| formula | space group | functional | remark | bulk modulus [GPa] |
|---|---|---|---|---|
| cesium cadmium bromide Cs2CdBr | Cmcm | PET-MAD-S 1.6 (machine-learned potential) | - | 8 |
| NbHfCN | I-4m2 | PBEsol | - | 285 |
| intermetallic MnFe2Pd3 | P4/mmm | PBEsol | not the ground state | 181 |
| LuYTa2O8 | P2 | MACE-MPA-0+D3(BJ) (machine-learned potential) | - | 135 |
| RbCd2BO3Cl2 | R32 | PBEsol | - | 23 |
| Ca2Zn2SiAs | P-6m2 | PBEsol | - | 55 |
| intermetallic Pt2Zn5Au | I4/mmm | PET-OMAD-S (machine-learned potential) | - | 134 |
| Li2YSbSe4 | P2/m | PET-OMAD-S (machine-learned potential) | - | 41 |
| intermetallic Pd2Ga3 | P-3m1 | PBEsol | - | 122 |
| manganese iron silicide MnFe2Si3 | Cmmm | PET-OMat-S (machine-learned potential) | - | 171 |
| intermetallic Zr5Ru3 | P4/mmm | PBEsol | - | 161 |
| intermetallic LaIr3Cu2 | P6/mmm | MACE-MPA-0 (machine-learned potential) | - | 170 |
| SrCaAu2Ga2 | P-3m1 | HSE06 | - | 54 |
| intermetallic MgHfIrZn | F-43m | PET-OMAD-S (machine-learned potential) | - | 139 |
| ordered HgS0.25Se0.25Te0.5 | P3m1 | PET-OMAD-S (machine-learned potential) | - | 45 |
| Al2In2NP2As | Pm | GFN1-xTB (tight binding) | - | 68 |